Mn2AlO4 [Pnma] was studied in r2SCAN+U, where its electron effective mass along the c axis equals 0.78 m₀, its effective electron mass in the b direction equals 1.7 m₀ and its m_e* along a equals 12 m₀.

CaAuAl [P-62m] was studied in DFT-r2SCAN, where its (ρλ)_max (worst transport axis) equals 15.6 ×10⁻¹⁶ Ω m².